Computed values

Cd<sub>3</sub>MgS<sub>3</sub>Te (space group R3m) / PBEsol (remark: doubtful) / ⟨ε<sub>∞</sub>⟩: 6.361 / zero-frequency electronic refractive index (directional average): 2.522
Sc<sub>3</sub>ZrCu<sub>2</sub> (space group P4/mmm), -2.4% biaxial strain in the (001) plane / PET-OMat-S (machine-learned potential) / cell volume per atom: 18.9 A^3/atom
fluorite-type PtSn<sub>2</sub> (space group Fm-3m), +1% biaxial strain in the (111) plane / r2SCAN / length of lattice vector a: 6.503 Å / D<sub>calc</sub>: 10.45 g/cm3 / average distance from each atom to its closest neighbor: 2.790 Å / shortest Pt–neighbor distance in the first coordination shell: 2.790 Å / longest center-to-vertex distance in the Pt coordination polyhedron: 2.825 Å / out-of-plane strain ε<sub>⊥</sub> for the (111) orientation: -1.139 % [expt.: unstrained PtSn2 (fluorite type, Fm-3m): a = 6.425 Å]
6H-Ba<sub>3</sub>SrTa<sub>2</sub>O<sub>9</sub> / PBEsol / ⟨ε<sub>∞</sub>⟩: 4.018 / zero-frequency electronic refractive index (directional average): 2.004 / linear birefringence (e-ray index minus o-ray index): -0.107
W<sub>3</sub>N<sub>2</sub> (space group R-3c) / r2SCAN / ρ(300 K): 94.8 μΩ cm
LaNiZnGe (space group R3m) / HSE06 / cell volume per atom: 19.8 A^3/atom
NiCr2SnO6 (space group R3) / MACE-MPA-0 (machine-learned potential) / single-crystal elastic constant C44: 99.27 GPa / Poisson's ratio (Hill): 0.300 / v<sub>L</sub> (polycrystal): 7.356 km s⁻¹ / S-wave velocity of the polycrystalline material: 3.931 km s⁻¹ / θ<sub>D</sub>^el: 590.0 K
NbRh<sub>3</sub>Ga<sub>2</sub> (space group P4/mmm), on the lattice of VRh3Ga2 / HSEsol (remark: without LO-TO splitting) / highest optical phonon frequency at Γ: 279 cm⁻¹
ZrNi<sub>2</sub>Si<sub>2</sub> (space group I4/mmm), -1.5% biaxial strain in the (110) plane / GAM / lowest ω<sub>opt</sub>(Γ) (< 0 if imaginary): 228.1 cm⁻¹
Rb2CdI3Cl (space group Immm) / EV93 / electron effective mass: 0.49 m0
AlScIn<sub>2</sub>N<sub>4</sub> (space group R-3m) / PBEsol / θ<sub>D</sub>^el: 620.8 K
Sr6Ir3ZnCd2 (space group Cm) / HSE06 / formation enthalpy: -0.20 eV/atom